* BaAgScTe3 (P21/m): hybrid DFT (HSE06) electronic contribution to the dielectric constant 8.10, n 2.85, optical birefringence 0.257, normal-incidence reflectivity from ε∞ 0.230, electronic polarizability volume 31.2 Å³ per formula unit
* zirconium molybdenum oxide ZrMo₂O₈ (P-31c): r2SCAN and r2SCAN+rVV10 (remark: has imaginary modes) electronic contribution to the dielectric constant 3.91, ionic dielectric constant 8.63, n 1.98, optical birefringence 0.139, normal-incidence reflectivity from ε∞ 0.108, electronic polarizability volume 19.8 Å³ per formula unit
* Zn₅SeS₄ (P3m1): DFT (r2SCAN) electronic contribution to the dielectric constant 5.57, ionic dielectric constant 3.06, n 2.36, optical birefringence 0.020, normal-incidence reflectivity from ε∞ 0.164, electronic polarizability volume 29.1 Å³ per formula unit
* ZrCoBi (F-43m): hybrid DFT (HSE06) electronic contribution to the dielectric constant 17.2, n 4.15, optical birefringence 0.000, normal-incidence reflectivity from ε∞ 0.374, electronic polarizability volume 11.9 Å³ per formula unit
* cerium hafnium oxide CeHf₇O₁₆ (P-1): DFT (r2SCAN) electronic contribution to the dielectric constant 4.81, ionic dielectric constant 14.9, n 2.19, optical birefringence 0.082, normal-incidence reflectivity from ε∞ 0.140, electronic polarizability volume 38.2 Å³ per formula unit
* GaAgSiS₄ (I-4): hybrid DFT (HSE06) electronic contribution to the dielectric constant 5.15, n 2.27, optical birefringence 0.018, normal-incidence reflectivity from ε∞ 0.151, electronic polarizability volume 21.5 Å³ per formula unit
* barium aluminum phosphide Ba₃Al₃P₅ (R-3c): hybrid DFT (HSE06) electronic contribution to the dielectric constant 7.00, n 2.65, optical birefringence 0.033, normal-incidence reflectivity from ε∞ 0.204, electronic polarizability volume 47.3 Å³ per formula unit
* BaTaV2O8 (P1): r2SCAN+U and HSE06 electronic contribution to the dielectric constant 3.85, ionic dielectric constant 21.4, n 1.96, optical birefringence 0.102, normal-incidence reflectivity from ε∞ 0.106, electronic polarizability volume 22.8 Å³ per formula unit